Simulation summary

Within HSE06 on r2SCAN+rVV10 geometries, a free-standing Hf0.5Zr0.5O2 slab (parent phase: polar orthorhombic Pca21, orientation: (100), cation layers: 6) (polar c axis, alternating Hf/Zr planes, 2 × (O → NH) per 26 Å² surface cell on each side) (remark: not checked against measurements) is found to have a surface formation energy (mean of both faces, relative to the crystal and free NH3 and H2O at 0 K) of 2.7 J m⁻², an energy above the monoclinic bulk (space group P21/c), with NH3 and H2O referenced to the free molecules at 0 K of 791.1 meV per cation, a bulk energy of the parent phase with respect to monoclinic P21/c bulk of 66.5 meV per cation and a formation energy per NH replacing one O of the pristine slab, using NH3 and producing H2O (negative if favorable) of 1.021 eV.
a free-standing (001) film of 6 cation layers cut from monoclinic (P21/c) HfO2 (at -1.5% biaxial strain, bare) was studied in r2SCAN+rVV10 (remark: not checked against measurements), where its surface formation energy (mean of both faces, relative to the equally strained crystal) equals 2.0 J m⁻², its energy relative to the unstrained bulk monoclinic (P21/c) phase equals 545.7 meV per cation, its relative energy of the identically strained bulk counterpart (unstrained monoclinic P21/c bulk taken as zero) equals 22.7 meV per cation and its absolute vacuum-level difference between the two surfaces equals 0.00 eV.
a free-standing (111) slab of monoclinic (P21/c) ZrO2 with 6 cation layers (bare surfaces) was studied in one-shot HSE06 on r2SCAN+rVV10 orbitals and geometries (remark: not checked against measurements), where its surface formation energy (mean of both faces) equals 1.2 J m⁻² and its excess energy over the monoclinic bulk crystal (space group P21/c) equals 319.7 meV per cation.